## a-InGaZnO (In:Ga:Zn = 1:2:1), Ga atom (bonded to 4 O; 3.78 Å from the defect) at interstitial H (charge +1; as a hydroxyl; nearest metals Ga at 2.4 Å, Ga at 2.4 Å, Zn at 2.6 Å, Zn at 2.7 Å and In at 2.8 Å)
DFT (r2SCAN) results
remark: not checked against measurements; a learned potential made the glass; without the cell's charged background, about 0.2 eV higher per unit of positive charge; with the core hole its sign may differ
initial-state Ga 1s binding-energy shift (relative to its element's mean in the defect-free film): 0.14 eV
initial-state Ga 1s binding-energy shift (relative to the same atom without the defect): 0.06 eV

## amorphous InGaO_x (In/Ga = 1/5), Ga atom (bonded to 4 O; 2.31 Å from the defect) at interstitial H (charge +1; as a hydroxyl; nearest metals Ga at 2.3 Å, In at 2.4 Å, Ga at 2.5 Å, In at 2.7 Å and Ga at 2.8 Å)
DFT (r2SCAN) results
remark: not checked against measurements; a learned potential made the glass; without the cell's charged background, about 0.2 eV higher per unit of positive charge; with the core hole its sign may differ
initial-state Ga 1s binding-energy shift (relative to its element's mean in the defect-free film): 0.30 eV
initial-state Ga 1s binding-energy shift (relative to the same atom without the defect): 0.38 eV

## InGaZnO4 in a low-density amorphous state at 5.53 g/cm³, Ga atom (bonded to 4 O; to 5 O without the defect; 3.71 Å from the defect) at an O vacancy holding two H (charge 0; as two H on metals; the missing O was bonded to 3 In and 1 Ga; nearest metals Ga at 1.9 Å, In at 2.3 Å, In at 2.4 Å, In at 2.8 Å and Zn at 3.3 Å)
DFT (r2SCAN) results
remark: not checked against measurements; a learned potential made the glass; includes a lasting rearrangement of the glass; with the core hole its sign may differ
initial-state Ga 1s binding-energy shift (relative to its element's mean in the defect-free film): -0.14 eV
initial-state Ga 1s binding-energy shift (relative to the same atom without the defect): -0.21 eV

## amorphous Ga-Zn oxide (Ga:Zn = 5:1), Ga atom (bonded to 5 O; 3.88 Å from the defect) at an O vacancy (charge +2; the missing O was bonded to 3 Ga; nearest metals Ga at 1.8 Å, Ga at 2.0 Å, Ga at 2.4 Å, Ga at 3.2 Å and Ga at 3.2 Å)
DFT (r2SCAN) results
remark: not checked against measurements; a learned potential made the glass; without the cell's charged background, about 0.2 eV higher per unit of positive charge; with the core hole its sign may differ
initial-state Ga 1s binding-energy shift (relative to its element's mean in the defect-free film): -0.07 eV
initial-state Ga 1s binding-energy shift (relative to the same atom without the defect): 0.12 eV